DFT results

Task: estimate the HSE06 hybrid DFT result for monoclinic CuAgIn2Te4 in Pm, #6 (remark: doubtful: it includes the strain energy of another functional's geometry).
Answer: excess enthalpy over a mechanical mixture of R3m CuInTe2 and R3m AgInTe2 1.032 meV/atom